Calculated properties

Task: estimate the r2SCAN meta-GGA result for BaSi3 in I4/mmm.
Answer: theoretical density 4.12 g cm⁻³, energy relative to competing phases 161 meV/atom, cohesive energy Ec 4.19 eV per atom and DOS at the Fermi level 0.32 per eV per atom

Q: What does r2SCAN+rVV10 give for trigonal BaPb2As2 in P-3m1, trigonal?
A: The theoretical density is 7.14 g cm⁻³, the energy relative to competing phases is 21 meV/atom and the cohesive energy Ec is 3.59 eV per atom.

Q: What does r2SCAN meta-GGA give for orthorhombic Sr3SnSe2S2 in Fmm2, orthorhombic?
A: The theoretical density is 4.35 g cm⁻³, the energy relative to competing phases is 33 meV/atom and the cohesive energy Ec is 4.36 eV per atom.

Task: estimate the r2SCAN+rVV10 result for cubic cesium hexaiodohafnate (Cs2HfI6) in Fm-3m, cubic.
Answer: theoretical density 5.16 g cm⁻³, energy relative to competing phases -69 meV/atom and cohesive energy Ec 3.34 eV per atom

Task: estimate the r2SCAN meta-GGA result for KBe2P2 in I4/mmm.
Answer: theoretical density 2.26 g cm⁻³, energy relative to competing phases 63 meV/atom, cohesive energy Ec 3.50 eV per atom and DOS at the Fermi level 0.18 per eV per atom

Task: estimate the r2SCAN meta-GGA result for hexagonal Ti3C2N in P63/mmc, hexagonal.
Answer: theoretical density 5.06 g cm⁻³, cohesive energy Ec 6.95 eV per atom and DOS at the Fermi level 0.287 per eV per atom

Q: What does r2SCAN meta-GGA give for Pt4PbSb7 in R3?
A: The theoretical density is 10.93 g cm⁻³, the energy relative to competing phases is 29 meV/atom, the cohesive energy Ec is 4.08 eV per atom and the DOS at the Fermi level is 0.35 per eV per atom.

Task: estimate the r2SCAN meta-GGA result for Ba3PbS4 in I4/mmm.
Answer: theoretical density 4.92 g cm⁻³, energy relative to competing phases 15 meV/atom and cohesive energy Ec 4.57 eV per atom

Task: estimate the r2SCAN meta-GGA result for Lu3InGe4O14 in R-3m.
Answer: theoretical density 8.14 g cm⁻³, energy relative to competing phases 5 meV/atom and cohesive energy Ec 5.79 eV per atom

Q: What does r2SCAN+rVV10 give for trigonal CuScS2 in P3m1, trigonal?
A: The theoretical density is 4.00 g cm⁻³ and the cohesive energy Ec is 5.13 eV per atom.

Task: estimate the r2SCAN meta-GGA result for tetragonal CsBa2H2I3 in P4mm, tetragonal.
Answer: theoretical density 4.57 g cm⁻³ and cohesive energy Ec 3.13 eV per atom

Task: estimate the vdW-DF3-opt2 result for CaPbClF3 in P4/nmm.
Answer: theoretical density 5.59 g cm⁻³ and energy relative to competing phases 11 meV/atom

Task: estimate the r2SCAN meta-GGA result for cubic Ba2TiMoO6 in Fm-3m, cubic.
Answer: theoretical density 6.56 g cm⁻³, cohesive energy Ec 6.16 eV per atom and DOS at the Fermi level 0.254 per eV per atom

Task: estimate the r2SCAN meta-GGA result for rhombohedral RaSiCl6 in R-3m, rhombohedral.
Answer: theoretical density 3.76 g cm⁻³, energy relative to competing phases 172 meV/atom and cohesive energy Ec 3.54 eV per atom

Q: What does r2SCAN meta-GGA give for tetragonal CaY2SnC in P4/mmm, tetragonal?
A: The theoretical density is 4.87 g cm⁻³, the energy relative to competing phases is 11 meV/atom and the DOS at the Fermi level is 0.09 per eV per atom.

Task: estimate the r2SCAN+rVV10 result for rhombohedral LiBeSb in R3m, rhombohedral.
Answer: theoretical density 4.54 g cm⁻³, energy relative to competing phases 9 meV/atom and cohesive energy Ec 3.10 eV per atom